Compound & System & Theory & Remark & out-of-plane IR intensity per cell [km/mol] \\
\hline
Q³ α-cristobalite SiO2(101) surface (4.9 SiOH nm⁻²) & band of the O-H stretch of weakly hydrogen-bonded OH bonded to Si (one mode per cell) at the reacting site after the step O-HfCl3* + H2Se → O-HfCl2(SeH)* + HCl (earlier: HfCl4 binds at O-H and loses Cl as HCl), slab model with a cell area of 1.6 nm² & PBEsol & not checked against measurements; the product may have lower forms & 260 \\